DFT results

DFT (PBEsol) gives TaV5W6 (space group Immm, No. 71) a volume of 15 Å³/atom.
r2SCAN+D3(BJ) gives W2S3Se (space group P21/m, No. 11) a volume of 19 Å³/atom.
r2SCAN meta-GGA predicts that Cs3TlK4S4 (space group Pm, No. 6) has a volume of 34 Å³/atom.
r2SCAN+rVV10 predicts that Ni5SnSe2 (space group Fmmm, No. 69) has a volume of 15 Å³/atom.
DFT (PBEsol) gives CaY2TiP4 (space group P2/m, No. 10) a volume of 20 Å³/atom.
DFT (PBEsol) predicts that ZrTi2Ir (space group Ama2, No. 40) has a volume of 17 Å³/atom.
CHGNet 0.3.0 (machine-learned potential) gives MgSnCoF6 (space group P312, No. 149) a volume of 14 Å³/atom.
HSE06 hybrid DFT predicts that Ag2CdGeSe3Te (space group Cm, No. 8) has a volume of 28 Å³/atom.
PET-OMAD-S (machine-learned potential) predicts that TaAlB (space group Cmcm, No. 63) has a volume of 12 Å³/atom.
DFT (PBEsol) gives Pb4S2SeTe (space group P4mm, No. 99) a volume of 29 Å³/atom.
DFT (PBEsol) gives ZnGeSbAs (space group I212121, No. 24) a volume of 25 Å³/atom.
r2SCAN+D4 gives CaSb2F12 (space group C2) a volume of 14 Å³/atom.